hafnium monosulfide (No. 194) by rev-vdW-DF2 => net moment 0.00 μB/atom
trifluorosulfonium tetrafluoroborate (No. 186) by r²SCAN+D3 => net moment 0.00 μB/atom
WFe$_7$Al$_{18}$Si$_4$ (No. 146) by DFT (r2SCAN) => net moment 0.00 μB/atom
KSbO3 (Cmcm) by DFT (r2SCAN) => net moment 0.00 μB/atom
CrMnSi$_4$ (No. 21) by DFT (r2SCAN) (remark: the magnetic order is undecided) => net moment 0.17 μB/atom
WSiO$_4$ (No. 141) by r²SCAN+U => net moment 0.00 μB/atom
AgPd6CaN (F-43m, No. 216) by DFT (r2SCAN) => net moment 0.00 μB/atom
Y2ZrS5 (Pnma) by r²SCAN+rVV10 => net moment 0.00 μB/atom
RaSiO3 (C2/c) by DFT (r2SCAN) => net moment 0.00 μB/atom
Ag4Hg3ZnAu4O16 (P-4) by r²SCAN+rVV10 => net moment 0.00 μB/atom
Y$_3$GaN$_2$ (No. 194) by DFT (r2SCAN) => net moment 0.00 μB/atom
Mo2RbO4 (P1, No. 1) by DFT (r2SCAN) => net moment 0.00 μB/atom